Calculated properties

| Formula | Symmetry | Functional | Remark | Configurational energy (Cmmm ordering taken as zero) [meV/atom] |
|---|---|---|---|---|
| Bi₂TaYO₈ | Immm, orthorhombic | SevenNet-0 (machine-learned potential) | doubtful: the cells may differ in a second way, such as a distortion that only some of them made, so their differences needn't come from the stated change | -14.47 |